Computed values

DFT-LDA gives a (110) film of MgF2 (about 10 Å thick, with Cl for the outermost F) an ionization energy of 6.5 eV.
r2SCAN meta-GGA predicts that a neutral oxygen vacancy (V_{O}) (2-fold site) in monoclinic NaInGe2O6 (#15) (supercell size: 40 atoms, reference: pure elements) has a defect formation energy of 3.8 eV.
DFT (PBEsol) predicts that chalcopyrite CdSnP2 (I-42d) has a volume of 25 Å³/atom.
SOGGA gives the (11-20) face of hexagonal LaAgPb (#186) (film thickness 7.3 Å) a work function of 3.8 eV.